Simulation summary

PdTi$_{6}$N (P-1) by r2SCAN => elastic constant (C11) 244 GPa, elastic constant (C12) 79.1 GPa, elastic constant (C13) 85.6 GPa, elastic constant (C22) 238 GPa, elastic constant (C23) 95.1 GPa, elastic constant (C33) 245 GPa
PdSc$_{6}$As$_{2}$Se$_{3}$ (C2/m) by r2SCAN => states at the Fermi level 0.52 per eV per atom
Co$_{2}$MgSc$_{3}$ (P4/mmm) by r2SCAN => log moment slope with log volume 1.20, hydrostatic bulk modulus 71.4 GPa
CuBiCsF$_{6}$ (P1) by r²SCAN+U => energy above hull 62 meV/atom, density 4.91 g/cm³, formation energy with spin-orbit coupling -2.375 eV/atom